Simulation summary

ReMgN3 [No. 15] by r2SCAN meta-GGA -> bulk modulus 34 GPa
Al19Co6 [No. 12] by PBEsol+DMFT at 600 K with a fixed double counting -> magnetic ions' share of the states at the poorer edge of the gap by DMFT, taken as 0 if there is no gap or a wide band sets it 0.00 %